Crystal; System; Functional; Remark; Result
lanthanum segregated at the Mo(001)∥TiN(001) coincidence interface; one solute atom per 0.79 nm², with TiN strained -0.7% and -0.7% to fit a 8:9 surface-cell match at 45° rotation; RPBE; "the same calculation in r2SCAN missed its lab check; an idealized interface, with no sites tried inside the TiN"; free-surface minus interface segregation energy per solute atom (Rice-Wang, negative = embrittling), with the solute on the Mo fracture surface -2.14 eV
Mg_Ni at the (011) twin boundary of MnP-type NiSi; 1 solute atom per 0.66 nm²; RPBE; not checked against measurements; change in Griffith work of interfacial separation per solute atom (Rice-Wang, negative if embrittling), solute kept at the site where cleavage finds it -1.12 eV